DFT results

the reaction H2* → 2 H* on Ru(0001) precovered with 1.3 dmbd per nm², 1.59 nm² cell, dmbd: 2,3-dimethylbutadiene
functional: harmonic transition-state theory on rev-vdW-DF2
remark: this method missed its lab check on clean surfaces' barriers
base-10 logarithm of the forward reaction rate constant in s⁻¹ at 200 °C: 13.0
base-10 logarithm of the forward reaction rate constant in s⁻¹ at 300 °C: 13.1
base-10 logarithm of the forward reaction rate constant in s⁻¹ at 400 °C: 13.1
log10 of the backward rate constant in site⁻¹ s⁻¹ at 300 °C and unit coverages: 7.2
common logarithm of the reaction probability per surface collision from the gas phase at 300 °C, layer blocking not included: 0.0

surface reaction MoCl₅(ads) + Si(ads) → MoCl₄(ads) + SiCl(ads) on Mo(110) bearing 10.7 preadsorbed Si per nm², cell cross-section 1.12 nm^2
functional: harmonic transition-state theory on optB88-vdW//rev-vdW-DF2
remark: the same calculation in rev-vdW-DF2 missed its lab check on clean surfaces' barriers; an adsorbed state may be short-lived; it may split as it lands; the saddle has no imaginary mode on a rigid slab; the barrier may be too low, as DFT didn't follow the whole path; DFT didn't follow the whole path; may be too fast, as any rise to the separated fragments isn't counted
log10 of the forward rate coefficient in s⁻¹ per surface site at 200 °C, for unit coverages of the reactants: 6.7
log10 of the forward rate coefficient in s⁻¹ per surface site at 300 °C, for unit coverages of the reactants: 7.6
log10 of the forward rate coefficient in s⁻¹ per surface site at 400 °C, for unit coverages of the reactants: 8.1

SiH₂I* → SiHI* + H* on the Si-terminated C54-TiSi₂(111) surface
functional: harmonic transition-state theory on RPBE//rev-vdW-DF2
base-10 logarithm of the forward reaction rate constant in s⁻¹ at 200 °C: 10.1
base-10 logarithm of the forward reaction rate constant in s⁻¹ at 300 °C: 10.5
base-10 logarithm of the forward reaction rate constant in s⁻¹ at 400 °C: 10.8
log10 of the backward rate constant in site⁻¹ s⁻¹ at 300 °C and unit coverages: 9.4

surface reaction BF_ads + H_ads → HF_ads + B_ads on Ir(211)
functional: harmonic transition-state theory on rev-vdW-DF2
remark: this method missed its lab check on barriers
log10 of the forward rate coefficient in s⁻¹ per surface site at 200 °C, for unit coverages of the reactants: -7.9
log10 of the forward rate coefficient in s⁻¹ per surface site at 300 °C, for unit coverages of the reactants: -4.2
log10 of the forward rate coefficient in s⁻¹ per surface site at 400 °C, for unit coverages of the reactants: -1.5
log10 of the backward rate constant in site⁻¹ s⁻¹ at 300 °C and unit coverages: 10.8

the reaction CH2CHCHCH2* → CH2CHCCH2* + H* on Rh(111)
functional: harmonic transition-state theory on optB88-vdW//rev-vdW-DF2
remark: the same calculation in rev-vdW-DF2 missed its lab check on barriers
base-10 logarithm of the forward reaction rate constant in s⁻¹ at 200 °C: 8.7
base-10 logarithm of the forward reaction rate constant in s⁻¹ at 300 °C: 9.5
base-10 logarithm of the forward reaction rate constant in s⁻¹ at 400 °C: 10.0
log10 of the backward rate constant in site⁻¹ s⁻¹ at 300 °C and unit coverages: 8.8
log10 of the reactive sticking probability at 300 °C: 0.0